Simulation summary

ordered In0.5Al0.5As0.25Sb0.75 (space group Pm, monoclinic), neutral Sb-site vacancy (site 3 of 6), 32 atoms per supercell
functional: r2SCAN meta-GGA
mean radial displacement of the defect's first coordination shell (positive outward): -0.206 Å
largest atomic shift in the host crystal: 1.097 Å

ordered In1.5Al1.5N2P (space group P3m1, trigonal), neutral In-site vacancy (site 2 of 3), 36 atoms per supercell
functional: r2SCAN meta-GGA
mean radial displacement of the defect's first coordination shell (positive outward): -0.382 Å
largest atomic shift in the host crystal: 0.576 Å